Calculated properties

formula & space group & functional & remark & formation energy referenced to the Cmmm phases of Mg$_{3}$Y$_{2}$Co$_{2}$ and Mg$_{3}$Sc$_{2}$Co$_{2}$ [meV atom⁻¹] \\
\hline
Co$_{2}$Mg$_{3}$ScY & C2/m & DFT-HSE06 & doubtful: the reference from which the result counts may be unsound & 13.31 \\